Simulation summary

Crystal, Space group, System, Functional, Remark, ²⁹Si isotropic hyperfine coupling constant [MHz], ²⁹Si anisotropic hyperfine parameter b (with A∥ = a + 2b) [MHz]
4H-silicon carbide, -, "vanadium at the Si position complexed with a vacancy on the C sublattice, 4H polytype, charge +1, spin 1, on the hexagonal site of C and the hexagonal site of Si, about C3v symmetry, nucleus: Si with 4 C at 1.88 to 1.91 Å, 5.23 Å from the atom with the most spin, mean of 6 alike", DD-PBE0 on HSE06 geometries, "rough, as it's sensitive to the k-mesh; the isotropic part lacks core polarization", -1.10, -0.56
diamond cubic silicon, Fd3̄m, "Sb–Te complex (Sb_Si–Te_Si), charge 0, spin 1/2, about C3v symmetry, nucleus: Si with 4 Si at 2.35 to 2.36 Å, 5.72 Å from the atom with the most spin, mean of 6 alike", DFT-HSE06, the cell is far too small for this state; the isotropic part lacks core polarization, -21.5, -0.32
beta-silicon nitride, -, "C–Hf complex (C_Si–Hf_Si), charge +1, spin 1/2, about C1 symmetry, nucleus: Si with 4 N at 1.70 to 1.77 Å, 3.28 Å from the atom with the most spin", DD-PBE0 on HSE06 geometries, the isotropic part lacks core polarization, 4.70, -0.69